Calculated properties

- InSb4F13 (I-4): HSE06 calculated least direct gap 5.06 eV, calculated band gap with spin-orbit coupling 4.86 eV, calculated least direct gap with spin-orbit coupling 5.01 eV
- triclinic KNi$_2$O$_4$ (P-1, triclinic): HSE06 calculated least direct gap 2.27 eV
- triclinic Na$_2$Mg(SeO$_4$)$_2$·2H$_2$O (P-1, triclinic): HSE06 calculated least direct gap 5.97 eV, calculated band gap with spin-orbit coupling 5.91 eV
- K2TaO3F (I4mm): HSE06 calculated least direct gap 4.72 eV, calculated band gap with spin-orbit coupling 3.84 eV, calculated least direct gap with spin-orbit coupling 4.62 eV
- C8H8N2O4S2 (P21/c): HSE06 calculated least direct gap 3.98 eV, calculated band gap with spin-orbit coupling 3.95 eV
- monoclinic NbP$_4$O$_{12}$ (C2/c, monoclinic): r²SCAN calculated least direct gap 0.97 eV
- orthorhombic Ba$_6$BiSe$_4$ (Cmcm, orthorhombic): HSE06 calculated least direct gap 0.14 eV
- monoclinic KOsBr$_6$ (C2/c, monoclinic): HSE06 calculated least direct gap 1.63 eV